DFT results

Q: What does r²SCAN+U give for PaUO4 (protactinium uranium oxide) [No. 123]?
A: The m(Pa) is 0.37 μB and the m(U) is 2.16 μB.

Task: estimate the DFT (r2SCAN) result for FeNi5 [Cmmm].
Answer: m(Fe) 3.14 μB

Task: estimate the DFT (r2SCAN) result for Bi2Cu(SeO3)4 [No. 14].
Answer: m(Cu) 0.67 μB

Q: What does DFT (r2SCAN) give for Pd14PtZn intermetallic [No. 123]?
A: The m(Pt) is 0.45 μB.

Task: estimate the r²SCAN+U result for RbAg4Cu3F12 (rubidium silver copper fluoride) [No. 204].
Answer: m(Ag) 0.18 μB, m(Cu) 0.76 μB and m(F) 0.08 μB

Task: estimate the DFT (r2SCAN) result for VFe2Pd5 [Pbam].
Answer: m(V) -2.07 μB and m(Fe) 3.37 μB

Task: estimate the DFT (r2SCAN) result for EuSc(BO3)2 [No. 148].
Answer: m(Eu) 5.99 μB

Task: estimate the r²SCAN+U+rVV10 result for CoSb2F8 [C2/m].
Answer: m(Co) 2.62 μB

Task: estimate the DFT (r2SCAN) result for Cr3N2 (chromium nitride) [No. 167].
Answer: m(N) -0.08 μB

Task: estimate the r²SCAN+rVV10 result for CsCaPuBr6 (cesium calcium plutonium bromide) [No. 163].
Answer: m(Pu) 4.80 μB

Task: estimate the DFT (r2SCAN) result for Y5Fe2Cu intermetallic [No. 140].
Answer: m(Fe) 2.44 μB and m(Cu) -0.06 μB

Q: What does DFT (r2SCAN) give for ScMnRhPt [F-43m]?
A: The m(Sc) is -0.03 μB, the m(Mn) is 4.13 μB, the m(Rh) is 0.54 μB and the m(Pt) is 0.27 μB.